Compound, Symmetry, System, Theory, Remark, Result, observed
YCuSTe, "P2₁/c, No. 14", +0.75% shear strain between [010] and [100], HSE, -, mean electron effective mass 0.50 electron masses, -
InGa2Al3N6, P3m1, -, PBE0@PBE, -, calculated smallest direct gap 3.014 eV, -
Cd₇HgS₇Se, "R3m, No. 160", -, PET-OMAD-S (machine-learned potential), -, volume 25.2 Å³ per atom, -
Pd₂Ni₂GeTa, "P4mm, No. 99", -, DFT-LDA, doubtful: it includes the strain energy of another functional's geometry, formation energy -0.23 eV per atom, -
HfTiNbGa, P4mm, -, GGA-PBEsol, -, lowest optical phonon at the zone centre (negative if imaginary) 132.2 cm⁻¹, -
Cu₂SrSnSe₄, "I-42m, No. 121", -, GW (G0W0 from HSE06), -, calculated smallest direct gap 1.508 eV, -
Sn₂Ge₂As₃P, "C2, No. 5", -, MACE-MPA-0 (machine-learned potential), without LO-TO splitting, highest zone-center phonon frequency 258 cm⁻¹, -
RbLaS₂, "P6₃/mmc, No. 194", on the lattice of RbYbS2, GGA-PBEsol, -, mean distance to the nearest neighbour 2.877 Å; mean distance from the La site to its 6 nearest neighbours 2.791 Å, -
In₂CoNiSn₂, "R3m, No. 160", "+1.6% biaxial strain in the (11-20) plane, other dimensions held", GGA-PBEsol, -, "density of states within about 0.2 eV of the Fermi level 0.602 states/eV per atom; energy relative to the unstrained cell 6.554 meV/atom; mean in-plane stress, positive in tension 3.368 GPa", -
ordered Sn₀.₁₈₇₅Ge₀.₇₅Si₀.₀₆₂₅, "R3m, No. 160", -, vdW-DF, doubtful: it includes the strain energy of another functional's geometry, formation energy 0.11 eV per atom, -
CO₂, "Pnma, No. 62", started as Pna21, HSE06+D3, doubtful: two programs disagree under rVV10, lattice constant a 9.155 Å, -
Pt₈Cd, "I4/mmm, No. 139", -, revTPSS, doubtful: it includes the strain energy of another functional's geometry, formation energy -0.08 eV per atom, -
HfNbF₆, "Fm-3m, No. 225", -1% biaxial strain in the (111) plane, GGA-PBEsol, -, "density of states within about 0.2 eV of the Fermi level 1.222 states/eV per atom; energy relative to the unstrained cell -0.046 meV/atom; mean in-plane stress, positive in tension 0.006 GPa", -
LaB₆, "P4/mmm, No. 123", on the lattice of PuB6, r²SCAN, -, density of states within about 0.4 eV of the Fermi level 0.129 states/eV per atom; shear modulus (Hill average) 151.0 GPa; Young's modulus (Hill average) 361.9 GPa; elastic constant C11 531.1 GPa; elastic constant C12 34.57 GPa; elastic constant C13 34.66 GPa, "unstrained LaB6 (CaB6 type, Pm-3m): Young's modulus = 478 GPa"
TaTiCu, P4/nmm, -, PET-OMat-S (machine-learned potential), -, elastic constant C11 214.8 GPa; elastic constant C12 104.1 GPa; elastic constant C13 134.4 GPa; elastic constant C33 169.3 GPa; elastic constant C44 62.72 GPa, -
C₁₂H₄F₄Cl₂O₂, "P-1, No. 2", -, r²SCAN+D3(BJ), -, density 1.833 g/cm³; mean distance to the nearest neighbour 1.267 Å; lattice constant a 5.649 Å; lattice constant b 5.708 Å; lattice constant c 9.395 Å; mean distance from the Cl site to its first shell of neighbours 1.708 Å, -